HSE06 predicts that the (001) face of HfB$_{12}$ [Fm$\bar{3}$m, #225] (11.0 Å film) has a density of states within about 0.2 eV of the Fermi energy of 0.114 states/eV per atom.
HSE06 gives the (001) surface of Pd8GaGe2 [Immm] (11.6 Å film) a density of states within about 0.2 eV of the Fermi energy of 0.303 states/eV per atom.
BLYP predicts that the (0001) face of RhAl$_{3}$ [P6$_{3}$/mmc, #194] (11.6 Å film) has a density of states within about 0.2 eV of the Fermi energy of 0.525 states/eV per atom.
r²SCAN+rVV10 gives Y$_{2}$Ni$_{2}$Sn [Immm, #71] a density of states within about 0.2 eV of the Fermi energy of 0.665 states/eV per atom.
WC gives the (100) surface of LaRhGa [P4/nmm] (10.7 Å film) a density of states within about 0.2 eV of the Fermi energy of 0.859 states/eV per atom.
PBEsol predicts that the (001) surface of Sc8Hf2Zr [P-1] (13.7 Å film) has a density of states within about 0.2 eV of the Fermi energy of 1.599 states/eV per atom.
r2SCAN gives the (110) face of Ti$_{6}$C$_{5}$ [C2/m, #12] (13.1 Å film) a density of states within about 0.2 eV of the Fermi energy of 0.414 states/eV per atom.
LDA predicts that the (10$\bar{1}$0) face of Ti$_{3}$Co$_{2}$Cu [P$\bar{3}$m1, #164] (14.5 Å film) has a density of states within about 0.2 eV of the Fermi energy of 1.117 states/eV per atom and a largest single-site spin moment (m$_{max}$) of 0.000 Bohr magnetons.
HISS gives the (11$\bar{2}$0) face of BaYPd$_{2}$Ga$_{2}$ [P$\bar{3}$m1, #164] (9.0 Å film) a density of states within about 0.2 eV of the Fermi energy of 0.623 states/eV per atom.
HSE06 gives the (11-20) surface of La2Zr3Zn2 [R3m] (10.2 Å film) a density of states within about 0.2 eV of the Fermi energy of 0.842 states/eV per atom.
BEEF-vdW gives the (010) face of Mg$_{2}$Y$_{3}$Au$_{3}$Zn [Amm2, #38] (6.5 Å film) a density of states within about 0.2 eV of the Fermi energy of 0.991 states/eV per atom.
rMS-RPBEl gives WRh$_{4}$Pt$_{4}$ [I4/mmm, #139] a density of states within about 0.2 eV of the Fermi energy of 0.921 states/eV per atom.
HSE06 predicts that the (001) face of CrAl$_{12}$ [Im$\bar{3}$, #204] (7.5 Å film) has a density of states within about 0.2 eV of the Fermi energy of 0.316 states/eV per atom and a largest single-site spin moment (m$_{max}$) of 3.132 Bohr magnetons.
optB86b-vdW gives a two-dimensional structure of NbW$_{2}$S$_{3}$Te$_{3}$ [Cm, #8] (3 layers) a density of states within about 0.2 eV of the Fermi energy of 0.422 states/eV per atom.
vdW-DF2 predicts that HfPtAl [P-62m] has a density of states within about 0.2 eV of the Fermi energy of 0.407 states/eV per atom.
PBEsol+SOC predicts that the (0001) face of Ru$_{2}$Co [P$\bar{3}$m1, #164] (6.3 Å film) has a density of states within about 0.2 eV of the Fermi energy of 1.224 states/eV per atom, a largest single-site spin moment (m$_{max}$) of 0.780 Bohr magnetons and a magnitude of the largest atomic orbital magnetic moment of 0.042 Bohr magnetons.
MGGAC gives the (100) face of CaPdNiAl$_{5}$ [Imm2, #44] (9.8 Å film) a density of states within about 0.2 eV of the Fermi energy of 0.461 states/eV per atom.
HSE06 gives the (010) face of TiMo$_{11}$ [Cmmm, #65] (19.9 Å film) a density of states within about 0.2 eV of the Fermi energy of 0.486 states/eV per atom.
HSE06 predicts that Y5CuGa4 [P4/mmm] has a density of states within about 0.2 eV of the Fermi energy of 0.481 states/eV per atom.
r2SCAN predicts that the (100) face of Zr$_{6}$AuAg [I4/mmm, #139] (6.7 Å film) has a density of states within about 0.2 eV of the Fermi energy of 1.422 states/eV per atom.
HSE06 gives Pd$_{5}$Au$_{2}$Te [I4/mmm, #139] a density of states within about 0.2 eV of the Fermi energy of 0.438 states/eV per atom.
HSE06 predicts that a slab model of the (100) surface of LaPdGaAl$_{2}$ (about 9 Å thick ({100} on the underlying tetragonal axes), with In for the outermost Al) has a density of states within about 0.2 eV of the Fermi energy of 0.623 states/eV per atom.
HISS gives the (010) face of TaMoSi [Ima2, #46] (6.0 Å film) a density of states within about 0.2 eV of the Fermi energy of 0.444 states/eV per atom.
N12 predicts that the (10$\bar{1}$0) face of Pt$_{3}$Cu [R$\bar{3}$m, #166] (6.3 Å film) has a density of states within about 0.2 eV of the Fermi energy of 1.360 states/eV per atom.